Computed values

Compound  System  Method  Remark  Activation energy from the adsorbed reactant [eV]  Reverse activation barrier from the separately adsorbed products [eV]  Change in apparent activation energy relative to the clean surface, both measured from the gas phase [eV]
NH3* dissociation to NH2* + H* on O/Ru(0001) with 11.8 O atoms/nm²  surface cell area 1.02 nm²  r2SCAN+rVV10//rev-vdW-DF2  the same calculation in rev-vdW-DF2 missed its lab check on clean surfaces' barriers  2.05  0.78  0.27